Compound; Space group; System; Method; Remark; Result
MgPt2In; I4/mmm, No. 139; (100)-oriented surface, 4.2 Å slab; HSE06; doubtful; DOS within ~0.2 eV of EF 0.362 states/eV per atom
Mg2Cd3Se2Te3; I-4m2, No. 119; (100)-oriented surface, 6.7 Å slab; WC; -; valence band maximum below the vacuum level 5.56 eV
Li2InSbSe4; I-4m2, No. 119; -; PBEsol; -; bulk modulus 47 GPa
stannite-type Cu2CdGeTe4; -; -; HSEsol; doubtful; calculated widest band gap in the vicinity of the Fermi level 0.569 eV
ZrMo2N3; P63/mcm; neutral Mo-on-Zr antisite, 36-atom cell; SCAN+rVV10; -; DOS within ~0.4 eV of EF 0.423 states/eV per atom
AuCu2Sn4; -; (0001) thin film, ≈9-Å-thick layer with the outermost Sn substituted by Bi, indices in the ordered crystal's lattice basis; HSE06; -; DOS within ~0.2 eV of EF 0.434 states/eV per atom
Sr2MnPt3Si4; C222, No. 21; copper replacing platinum (CuPt) (4-fold site), 1 of 9 replaced; PET-OMat-S (machine-learned potential); -; energy of substitution 1.59 eV
ordered AlAs0.5Sb0.5; I-42d, No. 122; -; HSE06; -; enthalpy of formation -0.44 eV atom⁻¹